DFT results

Compound; Space group; System; Theory; Remark; Orientationally averaged effective hole mass (harmonic average) [m₀]
SrCuSF; P4/nmm; -; vdW-DF3-opt2; doubtful; 0.888
InGa4P4Sb; Imm2; -; r²SCAN; -; 0.314
PbGe3Se2Te2; Fmm2; -; r²SCAN; doubtful; 0.131
Hf4ZrS6Se4; P3m1; -; r²SCAN; -; 0.340
Zn2CdTe3; Cmc21; -; MS-B86bl; -; 0.227
BaCu2O2; I41/amd; -; optB88-vdW; -; 0.919
Cl; Cmce; at 1.5 GPa; r2SCAN+D3(BJ); doubtful; 3.428
In2S3; Cc; -4.5% uniaxial strain along [010]; PBEsol+D3; -; 1.187
C14F8S2; P21/c; -; LDA; doubtful: it relaxed to a cell whose proportions differ from the given one's by over 8%; 4.500
Ba2Pd2TeSeO12; C2; -; r2SCAN+rVV10; -; 3.007
BaSrCa4P2As2; I4mm; -; r²SCAN; -; 1.688
HfZrSeO5; Pm; -1.5% uniaxial strain along [010], other dimensions held; rev-vdW-DF2; doubtful; 0.516